Computed values

Crystal & Space group & System & Functional & E − EWZ [meV atom⁻¹] \\
\hline
Al1 N1 & P63/mmc, hexagonal & initialized in the NiAs-type phase & SCAN & 332.2 \\
cubic GaN & - & - & PBE+D3(BJ) & 6.34 \\